{"formula": "thermal ALD of CuAl2 on Al/Cu-terminated θ-CuAl2(101) from Cu(dmap)2, then AlH3(N(CH3)3)", "case": "doses: 10 Pa for 2 s then 100 Pa for 10 s, with 5 s purges, dmap: 1-dimethylamino-2-propoxide", "xc": "a mean-field microkinetic model on RPBE//rev-vdW-DF2 (worse than guessing on published processes)", "remark": "this model missed its lab check; the precursor already loosens a ligand as it lands; the model has no sink for the precursor's carbon, so any that stays limits growth; some by-products' volatility is assumed; saturation is unsure, as dense layers rebuild the surface; the cycles deposit an excess of the co-reactant's metal, off the film's composition, with solid Al2O3 favoured; the co-reactant alone keeps depositing its own metal; not yet steady", "net growth per cycle (GPC) of Al at 300 °C [atoms/nm²]": 1800, "net growth per cycle (GPC) of Cu at 300 °C [atoms/nm²]": 0.71, "net growth per cycle (GPC) of Al at 400 °C [atoms/nm²]": 1600, "net growth per cycle (GPC) of Cu at 400 °C [atoms/nm²]": 0.17}
{"formula": "three-pulse thermal ALD process for Al3Ta with Ta(CH3)3Cl2 first, Al(CH3)2Cl second and H2 third on Al-terminated Al3Ta(110)", "case": "doses: 10 Pa for 2 s then 100 Pa for 10 s then 100 Pa for 10 s, with 5 s purges", "xc": "a mean-field microkinetic model on r²SCAN+rVV10//rev-vdW-DF2 (worse than guessing on published processes)", "remark": "this model missed its lab check; growth from the precursor alone may be false; the model has no sink for the precursor's carbon, so any that stays limits growth; saturation is unsure, as dense layers rebuild the surface; no growth of Al3Ta, with solid TaC favoured; that may be false, as this functional puts deposition too far uphill; not yet steady", "net growth per cycle (GPC) of Al at 200 °C [atoms/nm²]": 0.017}
{"formula": "thermal ALD of CuAl on Al/Cu-terminated η2-CuAl(001) (axes b < c < a) from [CuCl]3, then Al(CH3CH(CH2)CH3)3", "case": "doses: 10 Pa for 2 s then 100 Pa for 10 s, with 5 s purges", "xc": "a mean-field microkinetic model on rev-vdW-DF2 (worse than guessing on published processes)", "remark": "this model missed its lab check; growth may be false or begin too cold, as the functionals may put it too far downhill; growth from the precursor alone may be false; saturation is unsure, as dense layers rebuild the surface; unlimited, CVD-like growth from an endless supply of gas, off the film's composition, with solid C favoured; the amount may depend on the film's assumed reach; the co-reactant alone keeps depositing its own metal", "net growth per cycle (GPC) of Al at 400 °C [atoms/nm²]": 7.2e+06, "net growth per cycle (GPC) of Cu at 400 °C [atoms/nm²]": 77}
{"formula": "thermal ALD of ZrAl3 on Al-terminated D023-ZrAl3(110) from Zr(N(CH3)2)3Cp, then Al(C2H5)3", "case": "doses: 10 Pa for 2 s then 100 Pa for 10 s, with 5 s purges", "xc": "a mean-field microkinetic model on rev-vdW-DF2 (worse than guessing on published processes)", "remark": "this model missed its lab check; the model has no sink for the precursor's carbon, so any that stays limits growth; no growth of ZrAl3, with solid C favoured; that may be false, as this functional puts deposition too far uphill", "net growth per cycle (GPC) of Al at 200 °C [atoms/nm²]": 0.00, "net growth per cycle (GPC) of Zr at 200 °C [atoms/nm²]": 0.00}